Simulation summary

## ScTaZr6 (space group No. 187)
r2SCAN meta-GGA results
density of states within about 0.2 eV of the Fermi energy: 0.865 states/eV per atom

## Ga4Al2As3Bi3 (space group P3m1)
PET-OMAD-S (machine-learned potential) results
formation enthalpy: -0.07 eV/atom